Simulation summary

Compound, Space group, Functional, Bulk elastic modulus [GPa]
Ba₂YNbO₆, "Fm3̄m, No. 225", PET-OMat-S (machine-learned potential), 133